DFT results

When the (10-1) face of HfTi5C3 (space group C2/m, #12) is calculated with r2SCAN, the surface energy is 2.6 J/m².
We ran PBEsol on the (10-11) face of V2AlN (space group P63/mmc, #194) and found that its surface energy is 2.2 J/m².
When the (211) face of LaPd4Sb2 (space group P42/mnm, #136) is calculated with r2SCAN, the surface energy is 1.0 J/m².
We ran r2SCAN on the (201) face of Sc4Se3S (space group Cmmm, #65) and found that its surface energy is 0.5 J/m².
We ran r2SCAN on the (103) face of Ag2AlBS4 (space group I-4, #82) and found that its surface energy is 0.6 J/m².
We ran r2SCAN on the (100) face of tetragonal PbTiO3 and found that its surface energy is 0.8 J/m².
We ran r2SCAN on the (10-10) face of Ta3GaC2 (space group P63/mmc, #194) and found that its surface energy is 2.1 J/m².
We ran r2SCAN on the (112) face of Ag8Au3 (space group C2/m, #12) and found that its surface energy is 1.0 J/m².